Simulation summary

formula	space group	case	functional	result
Ru2TeSe3	Pm	-	r2SCAN+rVV10	interband contribution to ε2 at 3 eV 15; interband contribution to ε2 at 5 eV 7.8
Zr2MoSi2	P4/mbm	-	r²SCAN	volume 17 Å³ per atom
Tl5SbSe4	C2/m	-	r2SCAN+rVV10	me* (DOS) 0.69 m_e; effective conduction band density of states (300 K) 1.4e+19 cm^-3; spacing of the two lowest CBs 0.92 eV; mh 0.28 m_e; density of states effective mass of holes 0.86 m_e; VB effective density of states at 300 K 2e+19 cm^-3
Pt2GeSi	Pmc2_1	-	r²SCAN	5d-projected local density of states at the Fermi level per eV per platinum atom 0.18; 4s-projected local density of states at the Fermi level per eV per germanium atom 0.079; 4p-projected local density of states at the Fermi level per eV per germanium atom 0.15; 3p-projected local density of states at the Fermi level per eV per silicon atom 0.16
C12H24S4	P2_1	-	r2SCAN+rVV10	effective mass of electrons 8.10 m_e
SnBiAs2	R3m	-	r2SCAN+rVV10	volume-normalised absorption cross-section of a small spherical particle in water over 400–700 nm 9.2 μm²/μm³; volume-normalised absorption cross-section of a small spherical particle in water over 700–1350 nm 4.7 μm²/μm³
Sr2MgNi3As4	P-4m2	-	r²SCAN	4d-projected local density of states at the Fermi level per eV per strontium atom 0.16; 3d-projected local density of states at the Fermi level per eV per nickel atom 0.68; 4s-projected local density of states at the Fermi level per eV per arsenic atom 0.022; 4p-projected local density of states at the Fermi level per eV per arsenic atom 0.33
Ba2Mg3Zn6	Cmmm	-	r²SCAN	hyperbolic window width 0.00 eV; absorptive part ε2 of the interband dielectric function averaged from 800 to 2500 nm 42
TeOF2	P2_1	-	r²SCAN	effective mass of electrons 2.10 m_e
BaSbF	P2_1/m	recoil-free γ-ray resonance absorption by antimony-121	r2SCAN+rVV10	δIS (Sb, rel. to InSb) -1.11 mm/s; electric quadrupole interaction parameter eQV_zz for antimony 22.29 mm/s; EFG tensor eigenvalue Vzz for Sb -50.8 ×10²¹ V/m²; Sb-site field-gradient asymmetry parameter 0.18
ThPa2O6	P-3m1	-	r²SCAN	first-neighbor distance r(Pa–O) 2.33 Å; first-neighbor distance r(Th–O) 2.40 Å
MgPd6Pt2	P4_2/mnm	-	r²SCAN	maximum ρλ over the transport axes 10.6 ×10⁻¹⁶ Ω m²
Sr5Ga2N4	Cmce	-	r²SCAN	average Bader volume per Sr atom 20.2 Å3; average Bader volume per Ga atom 22.8 Å3; average Bader volume per N atom 19.3 Å3
YCu4In8	I4/mmm	-	r²SCAN	maximum ρλ over the transport axes 16.2 ×10⁻¹⁶ Ω m²
Y2Rh3Ir	R-3m	-	r²SCAN	reflectance at 450 nm 63 %; reflectance at 550 nm 64 %; reflectance at 633 nm 68 %; reflectance at 650 nm 69 %
La8In2Al	C2/m	-	r²SCAN	net magnetization 0.0 μB per atom